Compound	Theory	Calculated lowest direct band-gap energy E_dir [eV]
layered perovskite TiSr₂O₄	PW91	2.150